cubic MgAg₂In(110) slab (Fm3̄m, No. 225), 4.7 Å slab by DFT-PBEsol (remark: doubtful) -> density of states within about 0.2 eV of the Fermi level 0.350 states/eV per atom
SrPd5Bi2, (001) film, about 12 Å thick (on the ordered crystal's own axes), with Pb for the outermost Bi by AM05 -> density of states within about 0.2 eV of the Fermi level 0.756 states/eV per atom
orthorhombic Ca₆Zn₅Sn(001) slab (Immm, No. 71), 7.7 Å slab by DFT-HSE06 -> density of states within about 0.2 eV of the Fermi level 0.682 states/eV per atom
orthorhombic Zn₂ZrGe₂(001) slab (Cmcm, No. 63), 9.5 Å slab by DFT-HSE06 -> density of states within about 0.2 eV of the Fermi level 0.367 states/eV per atom
tetragonal LaPtInGa₂(100) slab (P4/nmm, No. 129), 8.8 Å slab by DFT-HSE06 -> density of states within about 0.2 eV of the Fermi level 0.448 states/eV per atom
YScInAl (F-43m), (110) surface, 5.0 Å film by DFT-r2SCAN -> density of states within about 0.2 eV of the Fermi level 0.925 states/eV per atom
tetragonal YSc₂Ir₃(101) slab (P4/mmm, No. 123), 12.3 Å slab by DFT-r2SCAN (remark: doubtful) -> density of states within about 0.2 eV of the Fermi level 0.456 states/eV per atom
LaIrZn (P-6m2), (11-20) surface, 6.5 Å film by DFT-HSE06 -> density of states within about 0.2 eV of the Fermi level 0.355 states/eV per atom
Hf4BiAsP2 (P-6m2), (11-20) surface, 7.5 Å film by HISS -> density of states within about 0.2 eV of the Fermi level 0.389 states/eV per atom
tetragonal Zn₃Al(110) slab (P4/mmm, No. 123), 11.8 Å slab by DFT-PBEsol -> density of states within about 0.2 eV of the Fermi level 0.340 states/eV per atom
cubic ZrTiMoPd(110) slab (F4̄3m, No. 216), 4.5 Å slab by mBEEF -> density of states within about 0.2 eV of the Fermi level 0.748 states/eV per atom
Zr₂Al₃, (110) surface slab, ~9 Å thick ({210} of the parent cubic lattice), outermost Al replaced by Sn by DFT-PBEsol -> density of states within about 0.2 eV of the Fermi level 0.781 states/eV per atom